{"compound": "R-3m Y2C(0001) on I-42d CuGaTe2(103)", "method": "r2SCAN+rVV10 with HSE06 band edges", "remark": "this method failed a lab check: a barrier's change between two metals on one substrate", "electron Schottky barrier [eV]": 0.59, "hole Schottky barrier [eV]": 0.61}
{"compound": "Ir2Si on Si(001), with segregated Ge", "method": "r2SCAN with HSE06 band edges", "remark": "this method failed its lab check", "electron Schottky barrier [eV]": 0.67, "hole Schottky barrier [eV]": 0.45}
{"compound": "VIr3(100) on top of Sr2Ta2O7(010)", "method": "r2SCAN+rVV10 with HSE06 band edges", "remark": "this method failed a lab check: a barrier's change between two metals on one substrate", "electron Schottky barrier [eV]": 0.05, "hole Schottky barrier [eV]": 4.31}
{"compound": "Hf0.7Ta0.3O2.15/Ge interface", "method": "r2SCAN with hybrid band edges", "remark": "a learned potential made the glass; this method failed its lab check", "conduction band offset (CBO, Hf0.7Ta0.3O2.15 relative to Ge) [eV]": 2.142, "valence band offset (VBO, hole barrier) [eV]": 2.997}
{"compound": "the interface of C49-TiSi2(131) on Si(111)", "method": "r²SCAN", "remark": "an idealized interface; this method failed its lab check", "barrier height for electrons (ΦB,n) [eV]": 0.68, "Schottky barrier height to p-type material, φBp [eV]": 0.10}
{"compound": "hexagonal NbN(10-10) on top of cubic HfO2(111)", "method": "r2SCAN+rVV10 with HSE06 band edges", "remark": "this method failed a lab check: a barrier's change between two metals on one substrate", "electron Schottky barrier [eV]": 2.93, "hole Schottky barrier [eV]": 2.50}
{"compound": "PdSi contact on β-Ga2O3(001)", "method": "r2SCAN with HSE06 band edges", "remark": "this method failed its lab check", "electron Schottky barrier [eV]": 0.49, "hole Schottky barrier [eV]": 3.69}
{"compound": "NbN contact on BAs(110)", "method": "r2SCAN with HSE06 band edges", "remark": "this method failed a lab check: a barrier's change between two contacts on one III–V crystal; this method failed a lab check: a barrier's change between two nitrides or other such compounds on Si or Ge", "electron Schottky barrier [eV]": 1.54, "hole Schottky barrier [eV]": 0.22}
{"compound": "Ru contact on GaN(000-1)", "method": "r2SCAN with HSE06 band edges", "remark": "this method failed its lab check", "electron Schottky barrier [eV]": 1.27, "hole Schottky barrier [eV]": 1.88, "experiment": "Ru on GaN: Schottky barrier for electrons = 0.73 eV (n-type, Pt/Ru bilayer contact, I-V)"}
{"compound": "TiN(001)/LaAlO3(10−14)", "method": "r2SCAN+rVV10 with HSE06 band edges", "electron Schottky barrier [eV]": 0.80}
{"compound": "Co2MnSi(111) on top of cubic C(111)", "method": "r2SCAN+rVV10 with HSE06 band edges", "remark": "this method failed a lab check: a barrier's change between two metals on one substrate", "electron Schottky barrier [eV]": 4.01, "hole Schottky barrier [eV]": 1.29}
{"compound": "Lu0.6Si0.4O1.7/4H-SiC interface", "method": "r2SCAN with hybrid band edges", "remark": "a learned potential made the glass; this method failed a lab check: barrier for electrons", "conduction band offset (CBO, Lu0.6Si0.4O1.7 relative to 4H-SiC) [eV]": 1.35}
{"compound": "HfNi2Ga contact on Ge(110)", "method": "r2SCAN with HSE06 band edges", "remark": "this method failed its lab check", "electron Schottky barrier [eV]": 0.38, "hole Schottky barrier [eV]": 0.27}
{"compound": "WSi2(110) on top of MgB7(001)", "method": "r2SCAN+rVV10 with HSE06 band edges", "remark": "this method failed a lab check: a barrier's change between two metals on one substrate", "electron Schottky barrier [eV]": 0.62, "hole Schottky barrier [eV]": 1.54}
{"compound": "substitutional B on the Si site at the PtSi(110)/Si(111) interface", "system": "at a coverage of 1.3 × 10¹⁴ atoms cm⁻²", "method": "r²SCAN", "remark": "an idealized interface; this method failed its lab check", "barrier height for electrons (ΦB,n) [eV]": 0.72, "Schottky barrier height to p-type material, φBp [eV]": 0.05}
{"compound": "Al3Sc(111)/GaPO4(01−12)", "method": "r2SCAN+rVV10 with HSE06 band edges", "electron Schottky barrier [eV]": 1.79}
{"compound": "VPd2 contact on 3C-SiC(001)", "method": "r2SCAN with HSE06 band edges", "remark": "this method failed its lab check", "electron Schottky barrier [eV]": 0.53, "hole Schottky barrier [eV]": 1.69}
{"compound": "LaZn(110) on top of Cs2HgO2(001)", "method": "r2SCAN+rVV10 with HSE06 band edges", "remark": "this method failed a lab check: a barrier's change between two metals on one substrate", "electron Schottky barrier [eV]": 0.68, "hole Schottky barrier [eV]": 2.73}
{"compound": "Ti contact on InAlP2(001)", "method": "r2SCAN with HSE06 band edges", "remark": "this method failed a lab check: a barrier's change between two contacts on one III–V crystal; this method failed a lab check: a barrier's change between two nitrides or other such compounds on Si or Ge", "electron Schottky barrier [eV]": 0.92, "hole Schottky barrier [eV]": 1.31}
{"compound": "Cr(110)/InTaO4(−111)", "method": "r2SCAN+rVV10 with HSE06 band edges", "electron Schottky barrier [eV]": 1.41}
{"compound": "Sr(0001) on top of Cu2HgGeS4(110)", "method": "r2SCAN+rVV10 with HSE06 band edges", "remark": "this method failed a lab check: a barrier's change between two metals on one substrate", "electron Schottky barrier [eV]": 0.48, "hole Schottky barrier [eV]": 0.60}
{"compound": "WC(11-20) on top of Ca2Sn(100)", "method": "r2SCAN+rVV10 with HSE06 band edges", "remark": "this method failed a lab check: a barrier's change between two metals on one substrate", "electron Schottky barrier [eV]": 0.28, "hole Schottky barrier [eV]": 0.10}
{"compound": "HfW2 on AlP(110)", "method": "r2SCAN with HSE06 band edges", "remark": "this method failed its lab check", "electron Schottky barrier [eV]": 0.58, "hole Schottky barrier [eV]": 1.68}
{"compound": "TiW(110) [bcc (110)] on top of HgCdO2(100)", "method": "r2SCAN+rVV10 with HSE06 band edges", "remark": "this method failed a lab check: a barrier's change between two metals on one substrate", "electron Schottky barrier [eV]": -0.04, "hole Schottky barrier [eV]": 1.89}